{"formula": "monoclinic ordered In0.25Al0.75N", "sg": "Pm, no. 6", "case": "+3% biaxial strain in the (001) plane, other dimensions held", "xc": "HSE06@PBE", "calculated E_g^dir [eV]": 3.034}
{"formula": "triclinic C6H8B2Te4", "sg": "P-1, no. 2", "xc": "r2SCAN+D3(BJ)", "volume [A^3/atom]": 16.5}
{"formula": "monoclinic RbAlP", "sg": "C2/m, no. 12", "case": "+1.6% uniaxial strain along [010], other dimensions held", "xc": "PET-OMAD-S (machine-learned potential)", "strain energy per atom [meV/atom]": 1.292, "uniaxial tensile stress (negative in compression) [GPa]": 1.032}
{"formula": "hexagonal Nb2AlN", "sg": "P63/mmc, no. 194", "xc": "WC", "calculated energy gap [eV]": 0.00}
{"formula": "trigonal Cd4HgZnSe6", "sg": "P3m1, no. 156", "xc": "r2SCAN", "volume [A^3/atom]": 27.9}
{"formula": "trigonal KOsAlH6", "sg": "P312, no. 149", "xc": "LDA", "calculated E_g^dir [eV]": 2.290}
{"formula": "rhombohedral cadmium(II) sulfide", "sg": "R-3m, no. 166", "xc": "LDA", "calculated energy gap [eV]": 0.74, "observed": "CdS (phase not stated): band gap = 2.43 eV (298 K, direct, bulk value)"}
{"formula": "monoclinic In2Al4N3As3", "sg": "Cm, no. 8", "xc": "optPBE-vdW", "DOS near E_F (about ±0.4 eV) [states/eV per atom]": 0.085}